RbAu₂AsS₄ (space group I222, orthorhombic) by GAM -> bulk elastic modulus 16 GPa
Hf2TiCrN4 (space group I-4m2) by SevenNet-0 (machine-learned potential) -> bulk elastic modulus 283 GPa
Pd₄Cu₃Sn₂ (space group C2/m, monoclinic) by PET-MAD-S 1.6 (machine-learned potential) -> bulk elastic modulus 126 GPa
Co₂PtNi₂ (space group R3̄m, rhombohedral) by PET-OMat-S (machine-learned potential) -> bulk elastic modulus 194 GPa
TaNb3Ru12 (space group Im-3m) by PET-MAD-S 1.6 (machine-learned potential) -> bulk elastic modulus 241 GPa
Al5AsTeSe3 (space group Imm2) by GGA-PBEsol -> bulk elastic modulus 70 GPa
SrAg₂GeSi (space group I4mm, tetragonal) by GGA-PBEsol -> bulk elastic modulus 78 GPa
SrZnO2 (space group R-3m) by vdW-DF-cx -> bulk elastic modulus 73 GPa
HfZr2CoNi2Al3 (space group Amm2) by r²SCAN -> bulk elastic modulus 152 GPa
Cu3Au2Sn (space group C2) by PET-OMAD-S (machine-learned potential) -> bulk elastic modulus 130 GPa
tungsten trisulfide (WS₃) (space group Pm3̄m, cubic) by vdW-DF-C09 -> bulk elastic modulus 105 GPa
PtNi₃Ge₂ (space group P4mm, tetragonal) by HSE -> bulk elastic modulus 194 GPa
Ta₃Ga₂N (space group P4₁32, cubic) by GGA-PBEsol -> bulk elastic modulus 228 GPa
B₅P₂AsBi₂ (space group P1, triclinic) by HSE03 -> bulk elastic modulus 128 GPa
W3Mo3Al2 (space group Pmm2) by r²SCAN -> bulk elastic modulus 253 GPa
GdNiGa (space group P6̄2m, hexagonal) by SevenNet-0 (machine-learned potential) -> bulk elastic modulus 92 GPa
In₅NP₃As (space group Cm, monoclinic) by GGA-PBEsol -> bulk elastic modulus 71 GPa
Cr4CoIr3C2 (space group Cm) by SevenNet-l3i5 (machine-learned potential) -> bulk elastic modulus 275 GPa
In₅N₂P₂Sb (space group I4̄m2, tetragonal) by GGA-PBEsol -> bulk elastic modulus 75 GPa
Nb₂Fe (space group I4/mmm, tetragonal) by PET-OMat-S (machine-learned potential) -> bulk elastic modulus 182 GPa
Cd₈La₂LiZn (space group Pmm2, orthorhombic) by PET-OMAD-S (machine-learned potential) -> bulk elastic modulus 53 GPa
Ca₄Nb₄Sn₃Ge (space group Amm2, orthorhombic) by PET-MAD-S 1.6 (machine-learned potential) -> bulk elastic modulus 66 GPa
Cs3Tl2GaO6 (space group C2/m) by SevenNet-0 (machine-learned potential) -> bulk elastic modulus 71 GPa
Li₂SnS₂O (space group P1, triclinic) by MACE-MPA-0+D3(BJ) (machine-learned potential) -> bulk elastic modulus 42 GPa
Ti₂Co₃Ge (space group P6₃/mmc, hexagonal) by SevenNet-0 (machine-learned potential) -> bulk elastic modulus 193 GPa
Ta₂WGe₆ (space group C222, orthorhombic) by GGA-PBEsol -> bulk elastic modulus 173 GPa
Sn₄P₅N₃ (space group R3, rhombohedral) by MACE-MPA-0 (machine-learned potential) (remark: doubtful: it relaxed to a cell whose proportions differ from the given one's by over 8%) -> bulk elastic modulus 33 GPa
Sc₄CN (space group C2/m, monoclinic) by GGA-PBEsol -> bulk elastic modulus 97 GPa
TiPd₃Zn₂ (space group P4/mmm, tetragonal) by GGA-PBEsol -> bulk elastic modulus 169 GPa
LuCuO₂ (space group R3̄m, rhombohedral) by MACE-MPA-0 (machine-learned potential) -> bulk elastic modulus 130 GPa
Cs₄Ca₄AsPSb₂ (space group I4mm, tetragonal) by r²SCAN -> bulk elastic modulus 20 GPa
CrMn₂Ni (space group P4/mmm, tetragonal) by GGA-PBEsol (remark: doubtful) -> bulk elastic modulus 176 GPa